First-principles data

Formula  Symmetry  System  Theory  Mean lattice thermal conductivity at 300 K [W/(m K)]  Lattice thermal conductivity across the c axis at 300 K [W/(m K)]  Lattice thermal conductivity along the c axis at 300 K [W/(m K)]  Mean lattice thermal conductivity at 300 K with a single isotope of each element [W/(m K)]
MgGeN2  R-3m  -0.5% uniaxial strain along [11-20]  PET-OMAD-S (machine-learned potential)  20.83  22.87  16.75  22.12
NaTaSe2  P-6m2, No. 187  -  PET-OMat-S+D3(BJ) (machine-learned potential)  6.276  7.576  3.677  6.375